formula; case; method; remark; arithmetic mean of the Br-Sn ICOHP over added Br atoms bonded to 1 Sn [eV]; mean Br-Sn bond order (ICOBI) for added Br bonded to 1 Sn
hydroxylated rutile SnO₂(110) with 4.7 terminal and 4.7 bridging OH per nm², 9.3 OH per nm² of which were then replaced by Br; periodic surface cell, 1.29 nm² in area; r2SCAN+rVV10; "from a provisional projection; sensitive to the slab's thickness"; -4.91; 0.73